First-principles data

Calculations on gaseous SiH(NSi2H6) (name: (disilylamido)hydridosilicon) with G0W0@ωB97X-D3(BJ)//ωB97X-D3(BJ) (remark: not checked against measurements) yield a binding energy of occupied level 12 (counted from the highest, with levels of like energy grouped) of 26.2 eV.